Calculated properties

| Compound | Case | Functional | Remark | Result |
|---|---|---|---|---|
| gas-phase reaction Hf(MeCp)2(CH3)2 + HOSiH2OSiH2OH → Hf(OSiH2OSiH2OH)(MeCp)2(CH3) + CH4 | path: direct proton transfer from the second OH; second reactant: a molecular model of a pair of neighbouring silanols; surface modeled: silica | ωB97M-V//ωB97X-D3(BJ) | not checked against measurements | enthalpy of the singlet transition state for step 2 of 2 relative to the separated reactants at 298 K -128.5 kJ mol⁻¹ |
| the gas-phase ligand exchange Nb(N(CH3)2)5 + BH3 → NbH(N(CH3)2)4 + BH2N(CH3)2 | - | PW6B95-D3(BJ)//ωB97X-D3(BJ) | not checked against measurements | enthalpy of the singlet transition state for step 2 of 2 relative to the separated reactants at 298 K -119.7 kJ mol⁻¹ |
| the gas-phase protolysis Ru(Me-amd)2(CO)2 + HCl → Ru(Me-amd)Cl(CO)2 + HMe-amd | HMe-amd: N,N'-dimethylacetamidine, Me-amd: N,N'-dimethylacetamidinate | PW6B95-D3(BJ)//ωB97X-D3(BJ) | the same calculation in ωB97M-V missed its lab check on activation energies; DFT didn't confirm the whole path | enthalpy of the singlet transition state for step 2 of 2 relative to the separated reactants at 298 K -15.6 kJ mol⁻¹ |
| Ir(acac)(COD) + BCl3 → Ir(COD)Cl + BCl2OC(CH3)(CHC(CH3)(O)) (gas phase) | acac: acetylacetonate, cod: 1,5-cyclooctadiene | r²SCAN-D4//ωB97X-D3(BJ) | not checked against measurements | enthalpy of the singlet transition state for step 1 of 2 relative to the separated reactants at 298 K 2.8 kJ mol⁻¹ |
| vapor-phase conversion of Rh(CH3)F5 and Al(CH3)3 into Rh(CH3)2F4 and Al(CH3)2F by exchange of ligands | - | ωB97M-V//ωB97X-D3(BJ) | not checked against measurements; a species has a lower, rearranged form; a far lower saddle may exist; a species is a high-lying quartet, not what would really form | transition-state enthalpy at 298 K relative to the separated reactants, quartet path, step 2 of 2 -391.3 kJ mol⁻¹ |
| the gas-phase ligand exchange MoF5 + Al(N(CH3)2)3 → Mo(N(CH3)2)F4 + Al(N(CH3)2)2F | - | r²SCAN-D4//ωB97X-D3(BJ) | not checked against measurements; a lower saddle may exist | doublet-path TS enthalpy at 298 K, elementary step 2 of 2, from separated reactants -194.2 kJ mol⁻¹ |
| vapor-phase conversion of ReCl5 and Al(CH3)3 into Re(CH3)Cl4 and Al(CH3)2Cl by exchange of ligands | - | ωB97M-V//ωB97X-D3(BJ) | not checked against measurements; a far lower saddle may exist; strong spin-orbit coupling is left out | enthalpy of the activated complex at 298 K relative to the separated-reactant asymptote (triplet route, elementary step 2 of 2) -71.3 kJ mol⁻¹ |
| the gas-phase oxygen transfer Ir(hfac)(CO)2 + N2O → IrO(hfac)(CO)2 + N2 | hfac: hexafluoroacetylacetonate | r²SCAN-D4//ωB97X-D3(BJ) | the same calculation in ωB97M-V missed its lab check on activation energies; a far lower saddle may exist | enthalpy of the singlet transition state for step 1 of 2 relative to the separated reactants at 298 K 165.2 kJ mol⁻¹ |